Simulation summary

Calculations on an O atom (bonded to 2 Ga and 1 Zn; 2.77 Å from the defect) at an O vacancy holding one H (charge +1; as H on metal; the missing O was bonded to 3 In and 1 Zn; nearest metals Zn at 2.0 Å, In at 2.0 Å, In at 2.7 Å, In at 3.1 Å and Ga at 3.3 Å) in InGaZnO$_{4}$ (amorphous, quench rate = 3 K/ps) with LAK on r2SCAN geometries (remark: such values missed their lab check; a learned potential made the glass) yield a ¹⁷O quadrupole coupling constant (C_Q) of 2.52 MHz.